First-principles data

Crystal  Space group  System  Functional  Remark  Result
cubic N1 Ti1  Fm-3m  substitutional Nb on the Ti site, chemical potentials bounded by the elemental phases or spontaneous vacancy formation, competing compounds not considered  RPBE on r²SCAN geometries  not checked against measurements  solution energy (Ti-rich, Nb from bulk Nb) 0.47 eV; solution energy (N-rich, Nb from bulk Nb) -1.29 eV
adsorbed NH2NH on chd-precovered (1.2 nm⁻²) Ru(10-15)  -  1.69 nm² cell, chd: 1,3-cyclohexadiene  rev-vdW-DF2  this method missed its lab check on clean surfaces; the clean surface was searched harder than the layer; the clean surface's cell may differ in width  change in adsorption energy from the clean surface (positive if weaker) 0.17 eV
ordered Hf0.5Zr0.5O2  Pc  complex of substitutional Y on the Hf site and substitutional La on the Hf site, polar orthorhombic phase, Hf and Zr in alternate (001) planes, charge -1, spin 1/2, about C1 symmetry, nucleus: Y with 8 O at 2.15 to 2.94 Å, part of the defect, 2.22 Å from the atom with the most spin  r²SCAN on HSE06 geometries  this charge is never the stable one  net spin on the atom (in its Voronoi cell) -0.006 electrons
Zr diffusion in bulk Cu  -  -  r²SCAN  this method missed its lab check  migration barrier of the pair of substitutional Zr and a vacancy on Cu sites 0.70 eV
gas-phase protolysis Sc(Me-amd)Cp2 + HCl → ScCp2Cl + HMe-amd  -  HMe-amd: N,N'-dimethylacetamidine, Me-amd: N,N'-dimethylacetamidinate  ωB97M-V//ωB97X-D3(BJ)  -  Eckart tunneling factor at the highest transition state (100 °C) 1; Eckart tunneling factor at the highest transition state (200 °C) 1; Eckart tunneling factor at the highest transition state (300 °C) 1; Eckart tunneling factor at the highest transition state (400 °C) 1
alpha-AlF3  -  Au interstitial, growth conditions chosen to minimise the dopant's formation energy, Au chemical potential 0 eV referenced to the element  r²SCAN with HSE06 band edges  a lower state may be missing; the guest may have taken a host atom's site; not checked against measurements  formation energy with Fermi level at valence band top (charge -1) 14.03 eV
decomposition CHCHCC* → C2H2* + C2* on Si/Ti-terminated C54-structured TiSi2(131) (axes a < b < c)  -  -  rev-vdW-DF2  this method missed its lab check  activation barrier from the adsorbed reactant 1.79 eV
amorphous 2:1:3 indium-gallium-zinc oxide  -  O atom (of a hydroxyl; neighbours Ga at 1.98 Å (which has 4 O), Zn at 2.25 Å (5 O), In at 2.29 Å (6 O); H at 0.975 Å; 0.97 Å from the defect) at interstitial H (charge +1; as a hydroxyl; nearest metals Ga at 2.4 Å, Zn at 2.6 Å, Zn at 2.7 Å, In at 2.7 Å and Ga at 3.0 Å), 1 eV broadening applied, energy calibrant: measured ZnO peak  r²SCAN with half a core hole  such values missed their lab check; a learned potential made the glass  onset of the O K-edge absorption (where the cross-section reaches 0.25 Mb) 534.21 eV; centroid of the O K-edge absorption (over 528 to 548 eV) 539.92 eV; peak energy of the O K-edge absorption (1st of 2 peaks) 536.7 eV; peak energy of the O K-edge absorption (2nd of 2 peaks) 539.0 eV